With r²SCAN, we obtain for CaLaGaO4 (Pnma) a formation energy per atom of -3.05 eV per atom.
Calculations on Y2Zr7P10 (C2/m) with r²SCAN yield a formation energy per atom of -1.50 eV per atom.